harmonic transition-state theory on RPBE//rev-vdW-DF2 predicts that Ir(CH2CH)(acac)(ads) → Ir(CH2CH)(ads) + acac(ads) on Ir(100) (acac: acetylacetonate) has a log10 of the forward rate constant in s⁻¹ (200 °C) of 6.2, a log10 of the forward rate constant in s⁻¹ (300 °C) of 7.6, a log10 of the forward rate constant in s⁻¹ (400 °C) of 8.5 and a log10 of the backward rate constant in s⁻¹ (300 °C, per site at unit coverages) of 6.5.
harmonic transition-state theory on r2SCAN+rVV10//rev-vdW-DF2 predicts that the elementary step CH3CH2OH* → CH3CH2O* + H* on CH2CHCH2-covered Ru(0001) with 2.9 preadsorbed CH2CHCH2 per nm² (cell cross-section 1.02 nm^2) (remark: the same calculation in rev-vdW-DF2 missed its lab check on clean surfaces' barriers) has a log10 of the forward rate constant in s⁻¹ (200 °C) of 8.7, a log10 of the forward rate constant in s⁻¹ (300 °C) of 9.3, a log10 of the forward rate constant in s⁻¹ (400 °C) of 9.8 and a log10 of the backward rate constant in s⁻¹ (300 °C, per site at unit coverages) of 1.5.
harmonic transition-state theory on RPBE//rev-vdW-DF2 gives the reaction Co(tmeda)Cl* → CoCl* + tmeda* on Co/Si-terminated CoSi2(110) (tmeda: tetramethylethylenediamine) (remark: DFT didn't follow the whole path) a log10 of the forward rate constant in s⁻¹ (200 °C) of 3.7, a log10 of the forward rate constant in s⁻¹ (300 °C) of 5.3, a log10 of the forward rate constant in s⁻¹ (400 °C) of 6.4 and a log10 of the backward rate constant in s⁻¹ (300 °C, per site at unit coverages) of -0.2.
harmonic transition-state theory on optB88-vdW//rev-vdW-DF2 gives the surface reaction Al(CH3)3(ads) → Al(CH3)2(ads) + CH3(ads) on N(CH3)2-covered Mo(321) (3.6 N(CH3)2 per nm²) (cell cross-section 1.11 nm^2) (remark: the same calculation in rev-vdW-DF2 missed its lab check on clean surfaces' barriers; the layer rearranges into a higher form than its reference, and a lower one may exist; an adsorbed state may be short-lived; it may split as it lands; may be too fast, as any rise to the separated fragments isn't counted) a log10 of the forward rate constant in s⁻¹ (200 °C) of 12.5, a log10 of the forward rate constant in s⁻¹ (300 °C) of 12.6 and a log10 of the forward rate constant in s⁻¹ (400 °C) of 12.7.
harmonic transition-state theory on rev-vdW-DF2 predicts that the reaction Rh(CH2CHCH2)3* + O* → Rh(CH2CHCH2)2(CH2CHCH)* + OH* on Rh(111) precovered with 10.2 O per nm² (cell cross-section 1.57 nm^2) (remark: this method missed its lab check on clean surfaces' barriers; an adsorbed state may be short-lived; may be too fast, as any rise to the separated fragments isn't counted) has a log10 of the forward rate constant in s⁻¹ (200 °C, per site at unit coverages) of -3.6, a log10 of the forward rate constant in s⁻¹ (300 °C, per site at unit coverages) of -0.6 and a log10 of the forward rate constant in s⁻¹ (400 °C, per site at unit coverages) of 1.5.
harmonic transition-state theory on RPBE//rev-vdW-DF2 gives H atom transfer from adsorbed CH2NH to the Al-terminated NiAl(100) surface, leaving CHNH* a log10 of the forward rate constant in s⁻¹ (200 °C) of 6.4, a log10 of the forward rate constant in s⁻¹ (300 °C) of 7.6, a log10 of the forward rate constant in s⁻¹ (400 °C) of 8.5, a log10 of the backward rate constant in s⁻¹ (300 °C, per site at unit coverages) of 4.9 and a log10 of the reaction probability per collision from the gas (300 °C) of 0.0.
harmonic transition-state theory on r2SCAN+rVV10//rev-vdW-DF2 predicts that AlH(CH3)F* → AlH(CH3)* + F* on Al/Ru-terminated RuAl(110) (remark: the same calculation in rev-vdW-DF2 missed its lab check on barriers; the slab's lower magnetic state isn't used) has a log10 of the forward rate constant in s⁻¹ (200 °C) of 8.4, a log10 of the forward rate constant in s⁻¹ (300 °C) of 9.4, a log10 of the forward rate constant in s⁻¹ (400 °C) of 10.1, a log10 of the backward rate constant in s⁻¹ (300 °C, per site at unit coverages) of 13.1 and a log10 of the reaction probability per collision from the gas (300 °C) of 0.0.